| Compound | Space group | Functional | Result |
|---|---|---|---|
| WPdPt | Imm2 | r2SCAN meta-GGA | reflectance (λ = 450 nm) 58 %; reflectance (λ = 550 nm) 56 %; reflectance (λ = 633 nm) 57 %; reflectance (λ = 650 nm) 57 % |
| ZnLa5Te4 | #87 | r²SCAN+rVV10 | position of the reflectivity dip 510 nm; R_min at the reflectivity dip 17 % |
| Sn2Au4AgBa | #166 | r2SCAN meta-GGA | position of the reflectivity dip 410 nm; R_min at the reflectivity dip 54 % |
| AuSr2Te | #63 | r²SCAN+rVV10 | Vzz at the Te nucleus 1.74 ×10²¹ V/m²; asymmetry parameter η of the Te EFG tensor 0.23 |
| BiEuRb | #129 | r²SCAN+rVV10 shifted to the HSE06 gap | static index of refraction (electronic only) 2.61; high-frequency dielectric constant ε∞ 6.80; n at 589 nm 2.66; birefringence in the long-wavelength limit 0.166; Δn at 589 nm 0.035; lowest photon energy with direct absorption coefficient α_dir ≥ 1 μm⁻¹ 1.30 eV |
| La2AgC2 | C2/c | r2SCAN meta-GGA | C–C nearest-neighbor distance 1.33 angstrom; La–C nearest-neighbor distance 2.49 angstrom; La–Ag nearest-neighbor distance 3.21 angstrom |
| NO2BiF6 | #65 | r²SCAN+rVV10 shifted to the HSE06 gap | static index of refraction (electronic only) 1.59; high-frequency dielectric constant ε∞ 2.53; n at 589 nm 1.61; birefringence in the long-wavelength limit 0.243; Δn at 589 nm 0.255; reciprocal dispersive power 40 |
| AlGaMgS4 | #74 | r2SCAN meta-GGA | G 46.9 GPa; E 119 GPa; Poisson's ratio σ 0.27; mass density 3.15 g/cm^3; bulk modulus (K) 87.8 GPa; elastic anisotropy (universal index) 0.69 |
| UBaNa2F8 | #1 | r²SCAN+U | volume 15.9 Å^3/atom |
| Y6Sb2AsSe3 | #12 | r²SCAN+rVV10 | centroid of the occupied As 4s PDOS (EF = 0) -11.51 eV; 4p orbital population per As atom (occupied states) 3.9; centroid of the occupied As 4p PDOS (EF = 0) -3.40 eV; 4p orbital population per Se atom (occupied states) 4.7; centroid of the occupied Se 4p PDOS (EF = 0) -5.00 eV |
| InPdLa | #189 | r2SCAN meta-GGA | magnitude of the In quadrupole coupling constant 48.9 MHz; highest ν_NQR(In) 7.81 MHz |
| Ga5Rh4Co | #123 | r2SCAN meta-GGA | magnetization 0.096 T; spin polarisation P(EF) 17 % |
| C7H7NO2S | #14 | r²SCAN+rVV10 | Bader partial charge averaged over C sites -0.03 e; Bader partial charge averaged over H sites 0.10 e; Bader partial charge averaged over O sites -0.53 e; Bader partial charge averaged over N sites 0.30 e; Bader partial charge averaged over S sites 0.28 e |
| RuTaZr | #63 | r2SCAN meta-GGA | ΔEf -0.46 eV/atom |
| PtMgSi | #62 | r2SCAN meta-GGA | K0 132 GPa |
| Cs4Pm3HoS8 | R-3m | r²SCAN+rVV10 | Ho–S nearest-neighbor distance 2.77 angstrom; Pm–S nearest-neighbor distance 2.83 angstrom; Cs–S nearest-neighbor distance 3.46 angstrom |
| InWO4F | C2/m | r2SCAN meta-GGA | 2p orbital population per O atom (occupied states) 4.8; O 2p-band center vs. VBM (occupied states) -1.73 eV; 2p orbital population per F atom (occupied states) 5.6; F 2p-band center vs. VBM (occupied states) -2.10 eV |
| CeNa2SbS4 | #10 | r2SCAN meta-GGA | ΔEf -1.42 eV/atom |
| UNa4O5 | #87 | r²SCAN shifted to the HSE06 gap + SOC | lowest photon energy with direct absorption coefficient α_dir ≥ 1 μm⁻¹ 3.94 eV; calculated onset–gap separation (E_onset − E_gap) 0.17 eV; lowest photon energy with direct absorption coefficient α_dir ≥ 10 μm⁻¹ 5.01 eV; α_dir(589 nm) 0.00 per μm; ideal solar cell efficiency η (thickness L = 0.5 μm, direct absorption) 0.1 % |
| ZnCd3Br8 | #166 | r²SCAN+rVV10 | Zn–Br nearest-neighbor distance 2.65 angstrom; Cd–Br nearest-neighbor distance 2.76 angstrom |
| Sn3Rh4CaSr2 | #115 | r2SCAN meta-GGA | real permittivity ε′ at 633 nm -0.45; absorptive part ε2 of the complex permittivity for 633 nm light 16 |
| Al2GaSc6 | #136 | r2SCAN meta-GGA | asymptotic Curie temperature 30 K |
| Al3PtLa2 | #166 | r2SCAN meta-GGA | bare Drude plasma energy 4.23 eV; minimum principal-axis bare plasma energy ħω_p,min 4.08 eV; lowest-energy plasmon 13.42 eV; −ε1/ε2 at 633 nm 0.28; opaque-surface solar absorptance α_sol 35 %; visible transmittance T_vis at a film thickness of 10 nm 21 % |
| ScNiRhPt | Pmmm | r2SCAN meta-GGA | L* value 79; a* value 1; CIELAB b* -4; C* (CIELAB color) 4 |
| Al9Ir2Y3 | #71 | r2SCAN meta-GGA | Ir–Al nearest-neighbor distance 2.55 angstrom; Al–Al nearest-neighbor distance 2.57 angstrom; Y–Ir nearest-neighbor distance 3.05 angstrom; Y–Al nearest-neighbor distance 3.09 angstrom |
| Re2Sm3O9 | #2 | r²SCAN shifted to the HSE06 gap | static index of refraction (electronic only) 2.52; high-frequency dielectric constant ε∞ 6.36; n at 589 nm 2.57; birefringence in the long-wavelength limit 0.252; Δn at 589 nm 0.624; lowest photon energy with direct absorption coefficient α_dir ≥ 1 μm⁻¹ 1.27 eV |
| Mo3K2As4O20 | #15 | r2SCAN meta-GGA | energy above the ground-state hull 7 meV per atom; crystal binding energy relative to isolated atoms 4.74 eV/atom; mass density 3.77 g/cm^3 |
| IrFe3 | #71 | r2SCAN meta-GGA | electronic DOS at the Fermi energy 0.38 per eV per atom |
| Hf4Nb2Ga3C3 | C2/c | r2SCAN meta-GGA | electronic DOS at the Fermi energy 0.34 per eV per atom |
| C8H7KO2Se | P21/c | r²SCAN+rVV10 | mean Bader atomic volume of potassium 20.5 Å^3; mean Bader atomic volume of hydrogen 6.5 Å^3; mean Bader atomic volume of carbon 10.0 Å^3; mean Bader atomic volume of oxygen 15.7 Å^3; mean Bader atomic volume of selenium 37.1 Å^3 |
| AlGa2Cu5 | #139 | r2SCAN meta-GGA | imaginary part of the dielectric constant due to interband transitions at 0.5 eV 21; imaginary part of the dielectric constant due to interband transitions at 0.75 eV 11; imaginary part of the dielectric constant due to interband transitions at 1 eV 28; imaginary part of the dielectric constant due to interband transitions at 1.25 eV 25; imaginary part of the dielectric constant due to interband transitions at 1.5 eV 21; imaginary part of the dielectric constant due to interband transitions at 2 eV 18 |
| WCl4 (tungsten tetrachloride) | #2 | r²SCAN+U+rVV10 | electron DOS mass mde 7.3 m0; electron effective density of states (Nc) at 300 K 5e+20 cm⁻³; E(next same-spin CB) − E(lowest CB) 0.11 eV; effective mass of a hole (m*h) 10 m0; valence band DOS mass 10 m0; effective density of states at the valence band edge at 300 K 7.9e+20 cm⁻³ |